Calculated properties

Q: What does HSE06 ΔSCF on r²SCAN+rVV10 geometries give for a surface Hf atom (bonded to 6 O, and to O of the adsorbate; 1.9 Å below the adsorbate-free surface's top heavy atom; one of 2 alike) beside the adsorbed product of the step Fe(CO)5 → Fe(CO)4* + CO on hydroxylated m-HfO₂(-111) with terminal and bridging OH coverages of 2.3 and 2.3 nm⁻² (areal coverage of 0.76 per square nanometer) (remark: its lab check passed, but had no case like this; its calibration, in a metal, may not carry over; the product may have lower forms; less sure, as electrons probably drifted into a level that the hole pulls down; less sure for a transition metal in a compound)?
A: The Hf 4f7/2 binding energy (referenced to the vacuum level of the adsorbate-free surface, calibrated to one measured line) is 21.53 eV.

Task: estimate the transition-state theory with Eckart tunneling on PW6B95-D3(BJ)//ωB97X-D3(BJ) result for the gas-phase abstraction Cu(dmap)2 + CH3 → Cu(CH3N(CH3)CHCH(CH3)O)(dmap) + CH4 (dmap: 1-dimethylamino-2-propoxide) (remark: not checked against measurements).
Answer: log10 k at 100 °C (high-pressure limit, k in cm³ molecule⁻¹ s⁻¹) -32.4, log10 k at 200 °C (high-pressure limit, k in cm³ molecule⁻¹ s⁻¹) -28.4, log10 k at 300 °C (high-pressure limit, k in cm³ molecule⁻¹ s⁻¹) -25.8 and log10 k at 400 °C (high-pressure limit, k in cm³ molecule⁻¹ s⁻¹) -24.0

Q: What does DFT-HSE06 give for the Cl adatom on the S side of free-standing monolayer Janus 2H-MoSSe (remark: not checked against measurements)?
A: The binding energy of the free neutral atom to the sheet (positive if bound) is 0.57 eV.

Task: estimate the r²SCAN ΔSCF on r²SCAN+rVV10 geometries result for a surface Ti atom (bonded to 5 O, and to S of the adsorbate; 0.8 Å below the adsorbate-free surface's top heavy atom) beside intact adsorbed MeSH on bare TiO₂ anatase (101) surface (areal coverage of 0.86 per square nanometer) (remark: its lab check passed, but had no case like this; less sure for a transition metal in a compound).
Answer: Ti 2p3/2 core-level shift with respect to the substrate line -0.12 eV, initial-state component of the Ti 2p3/2 binding energy shift with respect to the substrate line -0.24 eV and final-state component of the Ti 2p3/2 CLS (referenced to the substrate line) 0.12 eV

Q: What does HSE06 on r²SCAN geometries give for an O atom (bonded to 1 Ga and 3 Zn; 3.38 Å from the defect) at an O vacancy (charge 0; the missing O was bonded to 1 Ga and 3 Zn; nearest metals Ga at 1.6 Å, Zn at 1.7 Å, Zn at 1.8 Å, Zn at 2.7 Å and Zn at 3.0 Å) in In-Ga-Zn oxide (amorphous, 1:3:6 metal atomic ratio) (remark: such values missed their lab check; a learned potential made the glass)?
A: The ¹⁷O quadrupolar coupling constant C_Q is -2.85 MHz.

Task: estimate the DFT-r2SCAN result for hexagonal HfB₂ (space group P6/mmm) (AlB₂-type phase, under pure shear stress on (0001) along [1-100]) (remark: past the first instability in r2SCAN).
Answer: minimum phonon frequency over q-points commensurate with a small supercell at a shear strain of 24.5% (excluding acoustic modes at Γ, imaginary given as negative) -1.65 THz

Q: What does RPBE give for Nb grain-boundary diffusion in the (10-12)[1-210] symmetric tilt GB of HCP Ru (remark: the same calculation in r2SCAN missed its lab check)?
A: The activation energy for diffusion along [1-210] (including any defect formation energy) is 3.64 eV, the activation energy for diffusion along [10-1-1] (including any defect formation energy) is 4.20 eV, the activation energy in the easiest direction minus the bulk value is -1.08 eV and the difference between grain-boundary and bulk activation energies plus segregation energy (lowest-barrier direction) is -1.61 eV.

Q: What does r²SCAN+rVV10 give for a bilayer of GaSe-type GaInSe2 (Se-Ga-In-Se from the bottom) in AbbA BaaB stacking (stacking sequence read from the bottom up, capital letters denote anions) (remark: rough, as the fitted sliding curve is poor)?
A: The interlayer shear phonon frequency with the layers treated as rigid is 12.1 cm-1.

Task: estimate the r²SCAN on r²SCAN+rVV10 geometries result for a free-standing (001) film of 6 cation layers cut from polar orthorhombic (Pca21) Hf0.5Zr0.5O2 (polar axis c, Hf and Zr in alternate planes, 1×2 cell, with 2 × (OH⁻ added on the positive face and H⁺ added on the negative face), doped with 2 Ga for Hf and 1 O vacancy per 53 Å² cell, dopants in the outermost cation layer at the polarization's positive face) (remark: not checked against measurements).
Answer: doping energy per Ga atom, β-Ga₂O₃ source and m-HfO₂ sink 0.072 eV per Ga

Q: What does transition-state theory on RPBE with r²SCAN+rVV10's prefactor give for a single Rh adatom at a close-packed step of Pt(100) (remark: the same calculation in r2SCAN+rVV10 missed its lab check on barriers; functionals disagree on its spin)?
A: The downhill hop rate across the step edge, per path, 25 °C is 2.2e-07 s⁻¹, the downhill hop rate across the step edge, per path, 100 °C is 0.0016 s⁻¹, the downhill hop rate across the step edge, per path, 250 °C is 40 s⁻¹ and the downhill hop rate across the step edge, per path, 400 °C is 11000 s⁻¹.

Q: What does r²SCAN+rVV10 give for the reaction O-GaEt2* + H2O2 → O-GaEt(OEt)* + H2O (oxidant's insertion; following O-H* + GaEt3 → O-GaEt2* + C2H6; the grafted Ga is bonded to one O and one OH of the surface) on hydroxyl-covered β-Ga₂O₃(010) surface bearing 5.8 terminal and 5.8 bridging OH groups nm⁻² (slab model with a 1.37 nm² lateral cell) (remark: not checked against measurements)?
A: The precursor-state adsorption energy before reaction (negative = bound) is -1.21 eV, the E(separated products) − E(separated reactants) is -4.34 eV, the energy of the separated products relative to the separated reactants, at the best site found is -4.46 eV, the energy of reaction from isolated reactants to adsorbed products, before any product desorbs is -4.98 eV and the desorption energy of the gas-phase product is 0.63 eV.

Q: What does DFT-r2SCAN give for Al replacing Sc at the coincidence-site interface joining the (111) face of Al₃Sc to the N-terminated (000-1) face of wurtzite AlN (antisite areal density 1/1.16 nm⁻², 4:13 coincidence-site supercell, twisted by 13.9°, with 3.2% and 3.2% strain on AlN) (remark: not checked against measurements; an idealized interface, with no sites tried inside the AlN)?
A: The minimum segregation energy over all sites, relative to a substitutional site in bulk Al₃Sc (negative if bound) is -1.69 eV.

Q: What does DFT-PBEsol give for antisite disorder in OsSi (space group Pm-3m) (long-range order parameter 0.75, where 1 is ordered and 0 random, begun with parallel moments) (remark: the lattice partly rebuilt itself on relaxing; relaxed without spin)?
A: The typical Os–Os nearest-neighbor distance is 2.80 Å, the typical nearest-neighbor distance from Os to Si is 2.43 Å and the typical Si–Si nearest-neighbor distance is 2.64 Å.

Task: estimate the DFT-r2SCAN result for B on Si's site with added H near the interface of nitrided SiO2 on 4H-SiC(11-20) (1.9 Å into the 4H-SiC from interface 1) (remark: one site in one model; not checked against measurements).
Answer: passivation energy (negative if exothermic) relative to molecular H₂, for EF at the 4H-SiC mid-gap -0.75 eV

Q: What does HSE06+D3(BJ)//r²SCAN+rVV10 give for a single Y adatom on monolayer WSe2 (remark: the same calculation in r2SCAN+rVV10 missed its lab check on metal adatoms)?
A: The E_ads (vs. isolated atom, negative = bound) is -1.713 eV.

Q: What does PBEsol ΔSCF on r²SCAN+rVV10 geometries give for a surface O atom (bonded to 2 Zn, and to In of the adsorbate; 0.2 Å above the adsorbate-free surface's top heavy atom) beside the adsorbed product of the step O-InEt2* + H2O → O-InEt(OH)* + C2H6 (earlier: InEt3 binds at O-H and loses Et as C2H6) on hydroxylated wurtzite ZnO(0001), with 5.6 bridging OH per nm² (coverage 0.92 per nm²) (remark: its lab check passed, but had no case like this; the slab has an unscreened polarization field; the slab's own field lowers the top's lines by roughly 0.2 eV against the substrate's; the product may have lower forms)?
A: The O 1s binding energy (referenced to the vacuum level of the adsorbate-free surface, calibrated to one measured line) is 532.64 eV and the O 1s core-level shift with respect to the substrate line is -0.88 eV.